Within DFT-r2SCAN, Mg2Hf2Rh3 (space group R-3m, no. 166) is found to have a plasma energy of 4.10 eV, a Fermi velocity v_F (rms) of 4.71 ×10⁵ m/s, a ρ·λ of 14.7 ×10⁻¹⁶ Ω m², a minimum unscreened plasma frequency of 3.10 eV, a plasma frequency along the direction where it is highest of 4.52 eV and a ρ_0λ along the best axis of 12.5 ×10⁻¹⁶ Ω m².

Within DFT-r2SCAN, VFe6Ge (space group P4/mmm, no. 123) is found to have a plasma energy of 4.13 eV, a Fermi velocity v_F (rms) of 3.13 ×10⁵ m/s, a ρ·λ of 11.3 ×10⁻¹⁶ Ω m², a minimum unscreened plasma frequency of 3.26 eV, a plasma frequency along the direction where it is highest of 4.50 eV and a ρ_0λ along the best axis of 9.91 ×10⁻¹⁶ Ω m².

Within DFT-r2SCAN, Sr2Au4In2Al (space group I4/mmm, no. 139) is found to have a plasma energy of 5.92 eV, a Fermi velocity v_F (rms) of 9.47 ×10⁵ m/s, a ρ·λ of 13.8 ×10⁻¹⁶ Ω m², a minimum unscreened plasma frequency of 5.61 eV, a plasma frequency along the direction where it is highest of 6.49 eV and a ρ_0λ along the best axis of 11.8 ×10⁻¹⁶ Ω m².

Within DFT-r2SCAN, Ca4AgAu3 (space group Pmm2, no. 25) is found to have a plasma energy of 4.54 eV, a Fermi velocity v_F (rms) of 5.58 ×10⁵ m/s, a ρ·λ of 15.4 ×10⁻¹⁶ Ω m², a minimum unscreened plasma frequency of 3.93 eV, a plasma frequency along the direction where it is highest of 5.42 eV and a ρ_0λ along the best axis of 11.3 ×10⁻¹⁶ Ω m².

LuNi4As2 (space group P42/mnm) was studied in DFT-r2SCAN, where its plasma energy equals 2.95 eV, its Fermi velocity v_F (rms) equals 2.75 ×10⁵ m/s, its ρ·λ equals 17.4 ×10⁻¹⁶ Ω m², its minimum unscreened plasma frequency equals 2.47 eV, its plasma frequency along the direction where it is highest equals 3.72 eV and its ρ_0λ along the best axis equals 11.2 ×10⁻¹⁶ Ω m².

Within DFT-r2SCAN, ScAg2Al (space group Fm-3m) is found to have a plasma energy of 4.90 eV, a Fermi velocity v_F (rms) of 6.65 ×10⁵ m/s and a ρ·λ of 14.2 ×10⁻¹⁶ Ω m².

Ca2Ni4ZnAs3 (space group P-4m2, no. 115) was studied in DFT-r2SCAN, where its plasma energy equals 4.00 eV, its Fermi velocity v_F (rms) equals 4.15 ×10⁵ m/s, its ρ·λ equals 13.5 ×10⁻¹⁶ Ω m², its minimum unscreened plasma frequency equals 3.32 eV, its plasma frequency along the direction where it is highest equals 4.29 eV and its ρ_0λ along the best axis equals 11.5 ×10⁻¹⁶ Ω m².

La5As4Te (space group Immm, no. 71) was studied in r²SCAN+rVV10, where its plasma energy equals 2.79 eV, its Fermi velocity v_F (rms) equals 6.30 ×10⁵ m/s, its ρ·λ equals 40.7 ×10⁻¹⁶ Ω m², its minimum unscreened plasma frequency equals 2.45 eV, its plasma frequency along the direction where it is highest equals 3.07 eV and its ρ_0λ along the best axis equals 33.9 ×10⁻¹⁶ Ω m².

RhPt2Zn (space group P4/mmm) was studied in DFT-r2SCAN, where its plasma energy equals 5.66 eV, its Fermi velocity v_F (rms) equals 5.61 ×10⁵ m/s, its ρ·λ equals 9.56 ×10⁻¹⁶ Ω m², its minimum unscreened plasma frequency equals 3.60 eV, its plasma frequency along the direction where it is highest equals 6.45 eV and its ρ_0λ along the best axis equals 7.29 ×10⁻¹⁶ Ω m².

CeAgSi2 (space group Cmcm) was studied in DFT-r2SCAN, where its plasma energy equals 2.37 eV, its Fermi velocity v_F (rms) equals 3.20 ×10⁵ m/s, its ρ·λ equals 31.7 ×10⁻¹⁶ Ω m², its minimum unscreened plasma frequency equals 2.18 eV, its plasma frequency along the direction where it is highest equals 2.64 eV and its ρ_0λ along the best axis equals 26.1 ×10⁻¹⁶ Ω m².

Within DFT-r2SCAN, VRh6Zn5 (space group Cmmm, no. 65) is found to have a plasma energy of 3.87 eV, a Fermi velocity v_F (rms) of 4.14 ×10⁵ m/s, a ρ·λ of 15.4 ×10⁻¹⁶ Ω m², a minimum unscreened plasma frequency of 3.44 eV, a plasma frequency along the direction where it is highest of 4.60 eV and a ρ_0λ along the best axis of 11.2 ×10⁻¹⁶ Ω m².

ZrRhAl (space group P-62m) was studied in DFT-r2SCAN, where its plasma energy equals 3.33 eV, its Fermi velocity v_F (rms) equals 3.66 ×10⁵ m/s, its ρ·λ equals 18.0 ×10⁻¹⁶ Ω m², its minimum unscreened plasma frequency equals 2.50 eV, its plasma frequency along the direction where it is highest equals 4.56 eV and its ρ_0λ along the best axis equals 10.6 ×10⁻¹⁶ Ω m².

Within DFT-r2SCAN, PtCuSi (space group F-43m, no. 216) is found to have a plasma energy of 8.63 eV, a Fermi velocity v_F (rms) of 10.2 ×10⁵ m/s and a ρ·λ of 6.97 ×10⁻¹⁶ Ω m².

AgNiTe4 (space group P2/m, no. 10) was studied in r²SCAN+rVV10, where its plasma energy equals 4.52 eV, its Fermi velocity v_F (rms) equals 6.21 ×10⁵ m/s, its ρ·λ equals 16.0 ×10⁻¹⁶ Ω m², its minimum unscreened plasma frequency equals 3.56 eV, its plasma frequency along the direction where it is highest equals 5.04 eV and its ρ_0λ along the best axis equals 13.0 ×10⁻¹⁶ Ω m².

Within DFT-r2SCAN, Ba3BiSc2O9 (space group P-3m1, no. 164) is found to have a plasma energy of 1.29 eV, a Fermi velocity v_F (rms) of 1.71 ×10⁵ m/s, a ρ·λ of 53.6 ×10⁻¹⁶ Ω m², a minimum unscreened plasma frequency of 0.93 eV, a plasma frequency along the direction where it is highest of 1.44 eV and a ρ_0λ along the best axis of 43.8 ×10⁻¹⁶ Ω m².

Within r²SCAN+rVV10, La6IrTe5 (space group C2/m) is found to have a plasma energy of 1.39 eV, a Fermi velocity v_F (rms) of 2.05 ×10⁵ m/s, a ρ·λ of 57.9 ×10⁻¹⁶ Ω m², a minimum unscreened plasma frequency of 1.30 eV, a plasma frequency along the direction where it is highest of 1.45 eV and a ρ_0λ along the best axis of 55.3 ×10⁻¹⁶ Ω m².

Ho2Ni2Pb (space group Cmmm, no. 65) was studied in DFT-r2SCAN, where its plasma energy equals 4.68 eV, its Fermi velocity v_F (rms) equals 5.44 ×10⁵ m/s, its ρ·λ equals 13.5 ×10⁻¹⁶ Ω m², its minimum unscreened plasma frequency equals 2.63 eV, its plasma frequency along the direction where it is highest equals 5.58 eV and its ρ_0λ along the best axis equals 10.6 ×10⁻¹⁶ Ω m².

Ba2Zn4Ga3Si (space group P-4m2, no. 115) was studied in DFT-r2SCAN, where its plasma energy equals 4.51 eV, its Fermi velocity v_F (rms) equals 6.13 ×10⁵ m/s, its ρ·λ equals 15.7 ×10⁻¹⁶ Ω m², its minimum unscreened plasma frequency equals 3.19 eV, its plasma frequency along the direction where it is highest equals 5.04 eV and its ρ_0λ along the best axis equals 12.6 ×10⁻¹⁶ Ω m².

Pd12ZnBi3 (space group P4/mmm) was studied in DFT-r2SCAN, where its plasma energy equals 2.34 eV, its Fermi velocity v_F (rms) equals 3.80 ×10⁵ m/s, its ρ·λ equals 37.0 ×10⁻¹⁶ Ω m², its minimum unscreened plasma frequency equals 1.71 eV, its plasma frequency along the direction where it is highest equals 2.60 eV and its ρ_0λ along the best axis equals 30.7 ×10⁻¹⁶ Ω m².

Within DFT-r2SCAN, Y2AuAl (space group Amm2, no. 38) is found to have a plasma energy of 3.21 eV, a Fermi velocity v_F (rms) of 3.77 ×10⁵ m/s, a ρ·λ of 18.8 ×10⁻¹⁶ Ω m², a minimum unscreened plasma frequency of 2.14 eV, a plasma frequency along the direction where it is highest of 4.54 eV and a ρ_0λ along the best axis of 10.3 ×10⁻¹⁶ Ω m².

La5Ga2Te2 (space group Cmce, no. 64) was studied in r²SCAN+rVV10, where its plasma energy equals 1.41 eV, its Fermi velocity v_F (rms) equals 2.09 ×10⁵ m/s, its ρ·λ equals 56.6 ×10⁻¹⁶ Ω m², its minimum unscreened plasma frequency equals 1.28 eV, its plasma frequency along the direction where it is highest equals 1.52 eV and its ρ_0λ along the best axis equals 51.8 ×10⁻¹⁶ Ω m².

TbRh4B4 (space group P42/nmc, no. 137) was studied in DFT-r2SCAN, where its plasma energy equals 3.73 eV, its Fermi velocity v_F (rms) equals 3.57 ×10⁵ m/s, its ρ·λ equals 13.8 ×10⁻¹⁶ Ω m², its minimum unscreened plasma frequency equals 3.09 eV, its plasma frequency along the direction where it is highest equals 4.01 eV and its ρ_0λ along the best axis equals 12.5 ×10⁻¹⁶ Ω m².

Mg3Ni2Al (space group Fd-3m, no. 227) was studied in DFT-r2SCAN, where its plasma energy equals 4.38 eV, its Fermi velocity v_F (rms) equals 5.44 ×10⁵ m/s and its ρ·λ equals 14.6 ×10⁻¹⁶ Ω m².

Within DFT-r2SCAN, Tm2CoIn8 (space group P4/mmm, no. 123) is found to have a plasma energy of 4.21 eV, a Fermi velocity v_F (rms) of 6.29 ×10⁵ m/s, a ρ·λ of 19.0 ×10⁻¹⁶ Ω m², a minimum unscreened plasma frequency of 2.97 eV, a plasma frequency along the direction where it is highest of 4.71 eV and a ρ_0λ along the best axis of 15.6 ×10⁻¹⁶ Ω m².

Within DFT-r2SCAN, RhPdPtSb (space group P4/nmm, no. 129) is found to have a plasma energy of 4.39 eV, a Fermi velocity v_F (rms) of 5.54 ×10⁵ m/s, a ρ·λ of 15.3 ×10⁻¹⁶ Ω m², a minimum unscreened plasma frequency of 3.90 eV, a plasma frequency along the direction where it is highest of 5.23 eV and a ρ_0λ along the best axis of 10.6 ×10⁻¹⁶ Ω m².

MgMo4Rh5 (space group P4/mmm, no. 123) was studied in DFT-r2SCAN, where its plasma energy equals 6.19 eV, its Fermi velocity v_F (rms) equals 6.25 ×10⁵ m/s, its ρ·λ equals 8.38 ×10⁻¹⁶ Ω m², its minimum unscreened plasma frequency equals 4.64 eV, its plasma frequency along the direction where it is highest equals 6.83 eV and its ρ_0λ along the best axis equals 6.95 ×10⁻¹⁶ Ω m².

La2BiAs (space group P63/mmc, no. 194) was studied in r²SCAN+rVV10, where its plasma energy equals 1.26 eV, its Fermi velocity v_F (rms) equals 4.09 ×10⁵ m/s, its ρ·λ equals 130 ×10⁻¹⁶ Ω m², its minimum unscreened plasma frequency equals 1.06 eV, its plasma frequency along the direction where it is highest equals 1.35 eV and its ρ_0λ along the best axis equals 116 ×10⁻¹⁶ Ω m².

Within DFT-r2SCAN, Sr2Ni4GeAs3 (space group P-4m2, no. 115) is found to have a plasma energy of 4.24 eV, a Fermi velocity v_F (rms) of 4.45 ×10⁵ m/s, a ρ·λ of 12.8 ×10⁻¹⁶ Ω m², a minimum unscreened plasma frequency of 3.13 eV, a plasma frequency along the direction where it is highest of 4.69 eV and a ρ_0λ along the best axis of 10.6 ×10⁻¹⁶ Ω m².

Ca3Ni4B4N3 (space group I4/mmm, no. 139) was studied in DFT-r2SCAN, where its plasma energy equals 3.18 eV, its Fermi velocity v_F (rms) equals 3.49 ×10⁵ m/s, its ρ·λ equals 18.9 ×10⁻¹⁶ Ω m², its minimum unscreened plasma frequency equals 1.54 eV, its plasma frequency along the direction where it is highest equals 3.74 eV and its ρ_0λ along the best axis equals 14.1 ×10⁻¹⁶ Ω m².

Within DFT-r2SCAN, ThRu (space group Cmcm) is found to have a plasma energy of 4.22 eV, a Fermi velocity v_F (rms) of 5.12 ×10⁵ m/s, a ρ·λ of 15.3 ×10⁻¹⁶ Ω m², a minimum unscreened plasma frequency of 2.61 eV, a plasma frequency along the direction where it is highest of 4.89 eV and a ρ_0λ along the best axis of 11.1 ×10⁻¹⁶ Ω m².

LaPtAuAl5 (space group Imm2, no. 44) was studied in DFT-r2SCAN, where its plasma energy equals 4.58 eV, its Fermi velocity v_F (rms) equals 7.29 ×10⁵ m/s, its ρ·λ equals 17.8 ×10⁻¹⁶ Ω m², its minimum unscreened plasma frequency equals 4.16 eV, its plasma frequency along the direction where it is highest equals 4.83 eV and its ρ_0λ along the best axis equals 16.1 ×10⁻¹⁶ Ω m².

ZrRhCu4 (space group F-43m, no. 216) was studied in DFT-r2SCAN, where its plasma energy equals 3.74 eV, its Fermi velocity v_F (rms) equals 3.13 ×10⁵ m/s and its ρ·λ equals 11.8 ×10⁻¹⁶ Ω m².